Simulation summary

LAK on r²SCAN geometries predicts that R3m-structured InGaZnO4 with 4.9×10²⁰ Sn atoms per cubic centimeter in place of 4% of its Zn atoms (Ga and Zn ordered into separate layers, periodic impurities in the neutral charge state, lattice vectors from r2SCAN before doping, SOC off) (remark: not checked against measurements) has a no. of mobile electrons per dopant atom of 2.
DFT (r2SCAN) predicts that α-Ga2O3:H (R-3c) with H_O on 2.08% of O sites, 1.3×10²¹ cm⁻³ (regularly spaced neutral dopants, constrained to the pristine r2SCAN cell, no SO coupling) (remark: not checked against measurements) has a no. of mobile electrons per dopant atom of 1.
TASK on r²SCAN geometries gives Te-substituted BAs (F-43m, As-site dopant fraction 3.12%, dopant concentration 1.1×10²¹ cm⁻³) (regularly spaced neutral dopants, constrained to the pristine r2SCAN cell, no SO coupling) (remark: not checked against measurements) a no. of mobile electrons per dopant atom of 1.
DFT (r2SCAN) gives Cl-doped wurtzite CdS (P6₃mc) with 6.25% of the S sites replaced by Cl (1.2×10²¹ cm⁻³) (ordered neutral dopants, r2SCAN+rVV10 lattice parameters of the pristine host, spin-orbit coupling neglected) (remark: not checked against measurements) a no. of mobile electrons per dopant atom of 1.
HSE06 on r²SCAN geometries gives ZnO (hexagonal, P63mc) with 6.25% V occupancy on the Zn site (2.6×10²¹ cm⁻³) (regularly spaced neutral dopants, constrained to the pristine r2SCAN cell, no SO coupling) (remark: not checked against measurements; one dopant per cell can't show mixed charge states) a no. of mobile electrons per dopant atom of 1.
TASK on r²SCAN geometries gives Sb-doped cubic SrTiO3 (Pm-3m) with 6.25% of the Ti sites substituted (1.0×10²¹ cm⁻³) (regularly spaced neutral dopants, constrained to the pristine r2SCAN cell, no SO coupling) (remark: not checked against measurements; forms that distort the whole host were lower) a no. of mobile electrons per dopant atom of 1.
HSE06 on r²SCAN geometries predicts that Br-doped cubic ZnS (F-43m) with 6.25% of the S sites substituted (1.6×10²¹ cm⁻³) (regularly spaced neutral dopants, constrained to the pristine r2SCAN cell, no SO coupling) (remark: not checked against measurements) has a no. of mobile electrons per dopant atom of 1 and a calculated forbidden energy gap of the dopant-free host of 3.355 eV.
HSE06 on r²SCAN geometries gives Al-doped MgZnO2 (Pmc2₁), 6.25% Al_Mg, 1.3×10²¹ cm⁻³ (ordered alloy, neutral dopants in a periodic supercell, undoped r2SCAN lattice parameters, without SOC) (remark: not checked against measurements) a no. of mobile electrons per dopant atom of 1 and a calculated forbidden energy gap of the dopant-free host of 3.844 eV.
LAK on r²SCAN geometries gives BP (F-43m) with S on 3.12% of the P sites (1.3×10²¹ cm⁻³) (periodic array of neutral dopants, at the undoped r2SCAN lattice, no spin-orbit coupling) (remark: not checked against measurements) a no. of mobile electrons per dopant atom of 1.
HSE06 on r²SCAN geometries predicts that InN (hexagonal, P63mc) with 6.25% O occupancy on the N site (2.0×10²¹ cm⁻³) (regularly spaced neutral dopants, constrained to the pristine r2SCAN cell, no SO coupling) (remark: not checked against measurements) has a no. of mobile electrons per dopant atom of 1 and a calculated forbidden energy gap of the dopant-free host of 0.668 eV.
LAK on r²SCAN geometries predicts that Ga-doped MgZnO2 (Pmc2₁), 12.5% Ga_Mg, 2.6×10²¹ cm⁻³ (ordered alloy, neutral dopants in a periodic supercell, undoped r2SCAN lattice parameters, without SOC) (remark: not checked against measurements) has a no. of mobile electrons per dopant atom of 1.
TASK on r²SCAN geometries predicts that tin-doped InSb (F-43m) with a dopant concentration of 9.0×10²⁰ atoms/cm³ (6.25% of the indium replaced) (ordered neutral dopants, r2SCAN+rVV10 lattice parameters of the pristine host, spin-orbit coupling neglected) (remark: not checked against measurements) has a no. of mobile electrons per dopant atom of 1.
DFT (r2SCAN) gives selenium-doped GaAlAs2 (P-4m2) containing 3.4×10²⁰ cm⁻³ of substitutional Se_As (1.56% of that sublattice) (ordered alloy, neutral dopants in a periodic supercell, undoped r2SCAN lattice parameters, without SOC) (remark: not checked against measurements) a no. of mobile electrons per dopant atom of 1.
LAK on r²SCAN geometries predicts that wurtzite CdSe (P63mc) with Al on 6.25% of the Cd sites (1.1×10²¹ cm⁻³) (periodic array of neutral dopants, at the undoped r2SCAN+rVV10 lattice, no spin-orbit coupling) (remark: not checked against measurements) has a no. of mobile electrons per dopant atom of 1.
LAK on r²SCAN geometries predicts that ZnSe (F-43m) with I on 1.56% of the Se sites (3.4×10²⁰ cm⁻³) (periodic array of neutral dopants, at the undoped r2SCAN lattice, no spin-orbit coupling) (remark: not checked against measurements) has a no. of mobile electrons per dopant atom of 1.
DFT (r2SCAN) gives F-doped MgZnO2 (Pmc2₁), 6.25% F_O, 2.6×10²¹ cm⁻³ (ordered alloy, periodic array of neutral dopants, site beside 2 Mg and 2 Zn, at the undoped r2SCAN lattice, site symmetry m, no spin-orbit coupling) (remark: not checked against measurements; another form is close in energy, and other methods may prefer it) a no. of mobile electrons per dopant atom of 1.
DFT (r2SCAN) gives tellurium-doped AlP (F-43m) with a dopant concentration of 7.6×10²⁰ atoms/cm³ (3.12% of the phosphorus replaced) (regularly spaced neutral dopants, constrained to the pristine r2SCAN cell, no SO coupling) (remark: not checked against measurements) a no. of mobile electrons per dopant atom of 1.
LAK on r²SCAN geometries gives Nb-doped MgZnO2 (Pmc2₁), 6.25% Nb_Zn, 1.3×10²¹ cm⁻³ (ordered alloy, neutral dopants in a periodic supercell, undoped r2SCAN lattice parameters, without SOC) (remark: not checked against measurements; one dopant per cell can't show mixed charge states) a no. of mobile electrons per dopant atom of 1.
TASK on r²SCAN geometries predicts that Sn-doped cubic BN (F-43m) with 1.56% of the B sites substituted (1.3×10²¹ cm⁻³) (regularly spaced neutral dopants, constrained to the pristine r2SCAN cell, no SO coupling) (remark: not checked against measurements) has a no. of mobile electrons per dopant atom of 1.
DFT (r2SCAN) gives Br-substituted ZnTe (F-43m, Te-site dopant fraction 6.25%, dopant concentration 1.1×10²¹ cm⁻³) (ordered neutral dopants, r2SCAN+rVV10 lattice parameters of the pristine host, spin-orbit coupling neglected) (remark: not checked against measurements) a no. of mobile electrons per dopant atom of 1.
TASK on r²SCAN geometries predicts that antimony-doped Si3Ge (P-4m2) containing 3.8×10²⁰ cm⁻³ of substitutional Sb_Si (1.04% of that sublattice) (long-range-ordered alloy, q = 0 dopant with periodic images, nearest neighbors 2 Si and 2 Ge, r2SCAN lattice of the undoped host, site point group mm2, no SOC) (remark: not checked against measurements; another form is close in energy, and other methods may prefer it) has a no. of mobile electrons per dopant atom of 1.
DFT (r2SCAN) predicts that α-Ga2O3 (R-3c) with F on 2.08% of the O sites (1.3×10²¹ cm⁻³) (periodic array of neutral dopants, at the undoped r2SCAN lattice, no spin-orbit coupling) (remark: not checked against measurements) has a no. of mobile electrons per dopant atom of 1.
LAK on r²SCAN geometries gives AlN (hexagonal, P63mc) with 2.78% O occupancy on the N site (1.3×10²¹ cm⁻³) (regularly spaced neutral dopants, constrained to the pristine r2SCAN cell, no SO coupling) (remark: not checked against measurements) a no. of mobile electrons per dopant atom of 1.